Relaxed structures from a DFT study of NH adsorbed on Al/Co-terminated CoAl(110) precovered with 6.6 AlCl per nm²

They can include metastable forms and reference structures, such as a clean host or a free molecule. Learned potentials proposed many of the starting structures, and made any amorphous part.

A slab (Al38Cl6Co32HN), relaxed in rev-vdW-DF2 with the first 32 atoms held:
78
Lattice="9.8332 0 0 -3.2777 9.2708 0 0 0 22.5" pbc="T T F"
Al 0 0 6
Co 2.458 0 6
Al 4.917 0 6
Co 7.375 0 6
Co -0.819 2.318 6
Al 1.639 2.318 6
Co 4.097 2.318 6
Al 6.555 2.318 6
Al -1.639 4.635 6
Co 0.819 4.635 6
Al 3.278 4.635 6
Co 5.736 4.635 6
Co -2.458 6.953 6
Al 0 6.953 6
Co 2.458 6.953 6
Al 4.917 6.953 6
Co 0.819 1.159 8.007
Al 3.278 1.159 8.007
Co 5.736 1.159 8.007
Al 8.194 1.159 8.007
Al 0 3.477 8.007
Co 2.458 3.477 8.007
Al 4.917 3.477 8.007
Co 7.375 3.477 8.007
Co -0.819 5.794 8.007
Al 1.639 5.794 8.007
Co 4.097 5.794 8.007
Al 6.555 5.794 8.007
Al -1.639 8.112 8.007
Co 0.819 8.112 8.007
Al 3.278 8.112 8.007
Co 5.736 8.112 8.007
Co 7.401 0.01 10.01
Co -0.797 2.296 10.026
Al 1.653 2.311 10.022
Co 4.108 2.338 10.008
Al 6.58 2.345 10.024
Co 0.825 4.617 10.015
Al 3.285 4.626 10.029
Al 8.191 4.629 9.992
Co 5.717 4.667 10.048
Al -0.01 6.932 10.008
Co 2.452 6.946 9.992
Co 7.343 6.937 10.036
Al 4.907 6.964 10.018
Co -0.811 9.255 9.989
Al 1.645 9.265 9.983
Al 6.555 9.268 10.03
Al 3.319 1.128 11.931
Co 5.73 1.13 11.946
Al 1.628 5.79 11.947
Al -1.602 8.083 11.931
Al 3.257 8.127 11.93
Co 7.538 3.538 12.008
Co 0.885 1.111 12.105
Al 8.155 1.206 12.117
Al 0.078 3.413 12.061
Al 5.001 3.429 12.083
Co -0.79 5.686 12.076
Co 4.04 5.816 12.096
Al 6.453 5.847 12.11
Co 0.822 8.092 12.085
Co 5.729 8.149 12.144
Co 2.503 3.451 12.157
N 7.627 5.007 13.249
Al 5.036 0.146 13.908
Al 0.026 6.901 13.941
Al 1.874 2.148 14.029
Al 3.13 4.756 14.018
Al 4.708 7.104 14.014
Al -3.074 9.129 14.015
H 7.699 4.838 14.253
Cl 3.676 1.258 15.449
Cl 1.263 5.648 15.443
Cl -1.609 7.656 15.401
Cl 3.271 8.505 15.442
Cl 0.292 1.531 15.692
Cl 4.681 5.4 15.68

A slab (Al38Cl6Co32HN), relaxed in rev-vdW-DF2 with the first 32 atoms held:
78
Lattice="9.8332 0 0 -3.2777 9.2708 0 0 0 22.5" pbc="T T F"
Al 0 0 6
Co 2.458 0 6
Al 4.917 0 6
Co 7.375 0 6
Co -0.819 2.318 6
Al 1.639 2.318 6
Co 4.097 2.318 6
Al 6.555 2.318 6
Al -1.639 4.635 6
Co 0.819 4.635 6
Al 3.278 4.635 6
Co 5.736 4.635 6
Co -2.458 6.953 6
Al 0 6.953 6
Co 2.458 6.953 6
Al 4.917 6.953 6
Co 0.819 1.159 8.007
Al 3.278 1.159 8.007
Co 5.736 1.159 8.007
Al 8.194 1.159 8.007
Al 0 3.477 8.007
Co 2.458 3.477 8.007
Al 4.917 3.477 8.007
Co 7.375 3.477 8.007
Co -0.819 5.794 8.007
Al 1.639 5.794 8.007
Co 4.097 5.794 8.007
Al 6.555 5.794 8.007
Al -1.639 8.112 8.007
Co 0.819 8.112 8.007
Al 3.278 8.112 8.007
Co 5.736 8.112 8.007
Al 0.017 0.014 10.011
Al 4.923 0.007 10.036
Co 7.383 0.031 10.026
Al 1.631 2.297 10.011
Co 4.111 2.295 9.998
Al 6.569 2.316 10.045
Al -1.633 4.623 10.045
Co 0.793 4.617 10.026
Al 3.279 4.64 9.975
Co 5.73 4.64 9.966
Co -2.432 6.947 9.998
Al -0.004 6.944 10.036
Co 2.454 6.956 9.987
Al 4.912 6.95 9.975
Co -0.79 9.25 10.031
Co 8.994 2.332 10.06
Co 2.499 3.503 11.914
Al 4.887 3.504 11.922
Al 1.666 5.775 11.938
Al 6.52 5.813 11.922
Al 3.305 8.093 11.938
Co 5.725 8.065 11.914
Co 0.907 1.097 11.952
Al 3.274 1.188 12.097
Co 7.266 3.553 12.101
Co 4.09 5.799 12.068
Al -1.667 8.106 12.097
Co 0.865 8.08 12.11
Al 8.237 1.107 12.219
Co 5.758 1.159 12.174
Al 0.064 3.454 12.22
Co -0.812 5.774 12.174
N -0.245 1.912 13.281
Al 3.177 4.509 13.885
Al 5.002 7.091 13.885
Al 6.318 2.505 14.034
Al 7.939 4.798 14.034
Al 0.203 6.817 14.026
Al 1.835 9.125 14.026
H 0.017 1.726 14.253
Cl 4.486 3.363 15.435
Cl 1.638 5.39 15.425
Cl 6.519 6.237 15.435
Cl 3.659 8.248 15.425
Cl 7.836 3.15 15.745
Cl 0.263 8.506 15.693

A slab (Al38Cl6Co32HN), relaxed in rev-vdW-DF2 with the first 32 atoms held:
78
Lattice="9.8332 0 0 -3.2777 9.2708 0 0 0 22.5" pbc="T T F"
Al 0 0 6
Co 2.458 0 6
Al 4.917 0 6
Co 7.375 0 6
Co -0.819 2.318 6
Al 1.639 2.318 6
Co 4.097 2.318 6
Al 6.555 2.318 6
Al -1.639 4.635 6
Co 0.819 4.635 6
Al 3.278 4.635 6
Co 5.736 4.635 6
Co -2.458 6.953 6
Al 0 6.953 6
Co 2.458 6.953 6
Al 4.917 6.953 6
Co 0.819 1.159 8.007
Al 3.278 1.159 8.007
Co 5.736 1.159 8.007
Al 8.194 1.159 8.007
Al 0 3.477 8.007
Co 2.458 3.477 8.007
Al 4.917 3.477 8.007
Co 7.375 3.477 8.007
Co -0.819 5.794 8.007
Al 1.639 5.794 8.007
Co 4.097 5.794 8.007
Al 6.555 5.794 8.007
Al -1.639 8.112 8.007
Co 0.819 8.112 8.007
Al 3.278 8.112 8.007
Co 5.736 8.112 8.007
Al 4.927 0.002 9.977
Co 7.385 0.018 10.004
Co -0.804 2.308 10.019
Al 1.651 2.31 10.012
Co 4.111 2.333 10.012
Al 6.569 2.34 10.019
Al -1.635 4.637 9.989
Co 0.842 4.619 10.033
Al 3.272 4.637 10.042
Al -0.011 6.922 10.019
Co 2.463 6.926 10.008
Al 4.903 6.957 10.011
Co 7.34 6.952 10.042
Co -0.822 9.25 9.987
Al -3.264 9.259 10.01
Co 5.731 4.666 10.056
Al 3.312 1.12 11.919
Co 0.864 8.142 11.946
Al 3.259 8.132 11.922
Al 8.222 1.166 12.004
Al 4.917 3.478 11.991
Co -0.824 5.614 12.007
Al -1.534 8.036 12.046
Co 0.888 1.082 12.063
Co 5.751 1.181 12.079
Al 0.061 3.395 12.058
Co 7.485 3.491 12.075
Al 1.566 5.84 12.087
Al 6.469 5.872 12.105
Co 5.706 8.152 12.068
Co 2.458 3.435 12.168
Co 4.06 5.806 12.167
N 7.653 5.06 13.245
Al 6.593 2.349 13.89
Al 1.559 9.136 13.905
Al 1.824 2.086 14.007
Al 3.248 4.628 13.999
Al 4.728 7.141 14.002
Al -3.248 9.226 13.95
H 7.825 5.016 14.251
Cl 3.4 0.87 15.428
Cl 3.049 8.193 15.435
Cl 0.185 1.689 15.613
Cl 6.354 7.543 15.637
Cl 6.54 2.909 15.934
Cl 3.023 4.569 16.126

A slab (Al38Cl6Co32HN), relaxed in rev-vdW-DF2 with the first 32 atoms held:
78
Lattice="9.8332 0 0 -3.2777 9.2708 0 0 0 22.5" pbc="T T F"
Al 0 0 6
Co 2.458 0 6
Al 4.917 0 6
Co 7.375 0 6
Co -0.819 2.318 6
Al 1.639 2.318 6
Co 4.097 2.318 6
Al 6.555 2.318 6
Al -1.639 4.635 6
Co 0.819 4.635 6
Al 3.278 4.635 6
Co 5.736 4.635 6
Co -2.458 6.953 6
Al 0 6.953 6
Co 2.458 6.953 6
Al 4.917 6.953 6
Co 0.819 1.159 8.007
Al 3.278 1.159 8.007
Co 5.736 1.159 8.007
Al 8.194 1.159 8.007
Al 0 3.477 8.007
Co 2.458 3.477 8.007
Al 4.917 3.477 8.007
Co 7.375 3.477 8.007
Co -0.819 5.794 8.007
Al 1.639 5.794 8.007
Co 4.097 5.794 8.007
Al 6.555 5.794 8.007
Al -1.639 8.112 8.007
Co 0.819 8.112 8.007
Al 3.278 8.112 8.007
Co 5.736 8.112 8.007
Al 0.016 0.012 10.008
Al 4.922 0.005 10.025
Co 7.39 0.02 10.003
Al 1.634 2.304 10.007
Co 4.119 2.303 10.004
Al 6.577 2.319 10.025
Al -1.631 4.626 10.037
Co 0.795 4.628 10.049
Al 3.274 4.639 9.986
Co 5.722 4.632 9.977
Co -2.433 6.944 9.993
Al 4.907 6.945 9.968
Al -0.007 6.952 10.048
Co 2.437 6.953 10.009
Co -0.789 9.257 10.036
Co 9.001 2.334 10.058
Co 0.915 1.108 11.946
Co 2.492 3.5 11.922
Al 6.515 5.81 11.913
Co 5.717 8.043 11.908
Al 3.311 8.104 11.926
Al 4.899 3.48 11.982
Al 1.631 5.798 12.004
Co 5.815 1.148 12.079
Al 3.293 1.211 12.095
Co 7.28 3.551 12.073
Co 4.073 5.794 12.063
Al -1.702 8.112 12.064
Al 8.271 1.076 12.187
Al 0.054 3.452 12.232
Co -0.829 5.77 12.191
Co 0.838 8.147 12.173
N -0.241 1.899 13.286
Al 3.153 4.513 13.854
Al 4.981 7.071 13.881
Al 6.529 2.365 13.973
Al 7.904 4.777 14.025
Al -0.016 6.995 14.002
Al 1.89 9.199 14.01
H 0.053 1.706 14.248
Cl 6.388 6.087 15.427
Cl 3.583 8.143 15.405
Cl 4.94 1.577 15.617
Cl 7.937 3.183 15.73
Cl 2.82 4.538 15.948
Cl -0.024 7.229 16.126

A slab (Al38Cl6Co32), relaxed in rev-vdW-DF2 with the first 32 atoms held:
76
Lattice="9.8332 0 0 -3.2777 9.2708 0 0 0 22.5" pbc="T T F"
Al 0 0 6
Co 2.458 0 6
Al 4.917 0 6
Co 7.375 0 6
Co -0.819 2.318 6
Al 1.639 2.318 6
Co 4.097 2.318 6
Al 6.555 2.318 6
Al -1.639 4.635 6
Co 0.819 4.635 6
Al 3.278 4.635 6
Co 5.736 4.635 6
Co -2.458 6.953 6
Al 0 6.953 6
Co 2.458 6.953 6
Al 4.917 6.953 6
Co 0.819 1.159 8.007
Al 3.278 1.159 8.007
Co 5.736 1.159 8.007
Al 8.194 1.159 8.007
Al 0 3.477 8.007
Co 2.458 3.477 8.007
Al 4.917 3.477 8.007
Co 7.375 3.477 8.007
Co -0.819 5.794 8.007
Al 1.639 5.794 8.007
Co 4.097 5.794 8.007
Al 6.555 5.794 8.007
Al -1.639 8.112 8.007
Co 0.819 8.112 8.007
Al 3.278 8.112 8.007
Co 5.736 8.112 8.007
Co 2.456 0.002 9.985
Al 4.917 0.001 9.991
Co 7.398 0.002 10.008
Al 9.826 0.002 10.037
Co -0.792 2.298 10.031
Al 1.635 2.325 10.037
Co 4.091 2.341 10.008
Al 6.567 2.335 10.009
Co 0.825 4.613 10.008
Al 3.281 4.63 10.037
Al 8.183 4.62 10.01
Co 5.708 4.655 10.031
Al -0.001 6.953 9.991
Co 2.46 6.952 9.985
Al 4.924 6.952 10.037
Co 7.351 6.952 10.008
Al 3.299 1.142 11.937
Co 5.724 1.144 11.949
Co 7.374 3.476 11.948
Co -0.808 5.811 11.95
Al 1.617 5.814 11.937
Al -1.615 8.098 11.937
Al 3.253 8.127 11.937
Co 0.852 1.137 12.112
Al 8.142 1.193 12.124
Al 4.965 3.44 12.124
Al -0.051 3.515 12.124
Co 4.065 5.819 12.112
Al 6.608 5.761 12.124
Co 0.819 8.114 12.082
Co 2.457 3.477 12.163
Co 5.736 8.112 12.163
Al 5.015 0.143 13.908
Al -0.098 6.814 13.908
Al 1.833 2.171 14.031
Al 3.081 4.783 14.029
Al 4.712 7.09 14.031
Al -3.074 9.136 14.03
Cl 3.663 1.282 15.432
Cl 1.252 5.678 15.433
Cl -1.623 7.712 15.432
Cl 3.262 8.518 15.433
Cl 0.269 1.547 15.696
Cl 4.643 5.407 15.696
